DFT results

Q: What does r²SCAN+rVV10 give for TaBSe₃ (#156)?
A: The shear modulus is 36 GPa and the Young's modulus is 90 GPa.

Task: estimate the phonons alone in r²SCAN, at 300 K result for ScGaSi (Cmcm) (spin-orbit: if heavy).
Answer: phonon-limited resistivity at 300 K in r2SCAN, with any correction for spin-orbit coupling 25.29 μΩ cm and mean free path of electrons at 300 K in r2SCAN, with any correction for spin-orbit coupling 5.2 nm

Task: estimate the r2SCAN result for Ca₃C₆P₂ (#164).
Answer: density 2.36 g/cm³, cohesive energy 5.87 eV/atom and states at Fermi level 0.383 per eV per atom

Task: estimate the linear response in r²SCAN result for YNiBe₂ (#166) (spin-orbit: if heavy).
Answer: electron-phonon coupling λ 0.50

Q: What does r²SCAN+rVV10 give for Th2Te3 (Pnma)?
A: The density is 8.85 g/cm³, the energy above competing phases is 7 meV/atom, the cohesive energy is 5.45 eV/atom and the states at Fermi level is 0.48 per eV per atom.

Q: What does r²SCAN+rVV10 give for Nd₃Se₄ (#220)?
A: The volume is 25 Å³ per atom.

Task: estimate the r²SCAN+DMFT at 600 K with no U on the anions and a fixed double counting result for LiCaFeAs₂ (#66) (double counting: fixed, bands: r2scan, kelvin: 600, wavelength: 5000).
Answer: paramagnet's gap in DMFT's optics 0.0 eV, reflectance at 5000 nm by DMFT 74 %, absorption coefficient at 5000 nm by DMFT 16.6 per μm, weight of the conductivity under 0.5 eV by DMFT, as a share of the bands' 101 %, solar absorptance of a flat surface by DMFT 56 % and daylight transmittance of a metal's 10 nm film by DMFT 43 %

Task: estimate the r2SCAN result for Li₄PdGeTe (#160) (remark: the magnetic order is undecided).
Answer: net moment 0.1 μB per atom

Task: estimate the r2SCAN result for Li2NiAl4 (Cmcm).
Answer: highest vibration at Γ, without the longitudinal shift 439 cm⁻¹, lowest optical vibration 92 cm⁻¹ and root-mean-square frequency of the vibrations 274 cm⁻¹

Q: What does linear response in r²SCAN give for Li₂CuAlSi₂ (#115) (spin-orbit: if heavy)?
A: The electron-phonon coupling λ is 0.35.

Q: What does r2SCAN give for YWN₃ (#148)?
A: The bulk modulus is 189 GPa.

Q: What does r2SCAN give for La₃Al₂I₄ (#164)?
A: The largest atomic moment is 0.08 μB, the magnetisation is 0.02 T, the size of the spin polarisation at Fermi level is 14 % and the lead of parallel spins over the best other order is 5 meV per magnetic atom.

Task: estimate the HSE06+D3 result for SmInS3 (Pmc21) (remark: 4f moments left out).
Answer: net moment 0.0 μB per atom

Task: estimate the Boltzmann equation in PET-MAD, on a structure that the potential relaxed and DFT didn't result for SrTe₂ (#205) (temperature: 300).
Answer: mean width of the phonons, as a share of their frequency, at 300 K by the Boltzmann equation in a learned potential 10.07 %

Q: What does r²SCAN+rVV10 give for Tl₂Hg₂ZnS₄ (#72)?
A: The energy of formation is -0.4 eV per atom.

Q: What does r2SCAN give for Pd₃Tl₂S₂ (#166)?
A: The bulk modulus is 61 GPa.